1. Si, tantalum in an interstitial position, charge +2, spin 3/2, about Td symmetry, nucleus: Si with 4 Si at 2.35 to 2.36 Å, 4.54 Å from the atom with the most spin, mean of 12 alike: DD-PBE0 on HSE06 geometries (remark: sensitive to the k-mesh; the isotropic part lacks core polarization) ²⁹Si isotropic hyperfine coupling constant -2.85 MHz, axial spin-dipolar term b of the ²⁹Si A-tensor (A∥ = a_iso + 2b) 0.14 MHz